DFT results

Calculations on a surface Mo atom (bonded to 10 Mo, and to 2 Si of the adsorbate; level with the adsorbate-free surface's top heavy atom) beside reacted Si2Cl6 (split into 2 × ClSi (on Mo) and 4 × Cl (on Mo)) on clean Mo(110) (θ = 0.89 nm⁻²) with PBEsol ΔSCF on r²SCAN+rVV10 geometries (remark: its lab check passed, but had no case like this; other products may be lower) yield a Mo 3d5/2 binding energy (referenced to the Fermi level, calibrated to one measured line) of 227.59 eV and a Mo 3d5/2 core-level shift with respect to the substrate line of -0.30 eV.